DFT results

Formula  Functional  Interlayer binding energy [meV/Å²]  Interlayer distance d [Å]  Interface dipole [eV]
vertical GeI₂/In2Se3-oct heterostructure of monolayers  r2SCAN+rVV10  11.4  3.63  -0.138